Simulation summary

formula & system & functional & Pb 6p character of the orbital vacated on vertical ionization [%] & H 1s character of the orbital vacated on vertical ionization [%] & Pb 6s character of the orbital vacated on vertical ionization [%] & √⟨r²⟩ of the orbital emptied upon vertical ionization [Å] \\
\hline
gaseous PbH2 & name: lead dihydride & ωB97M-V//ωB97X-D3(BJ) & 52 & 30 & 15 & 1.8 \\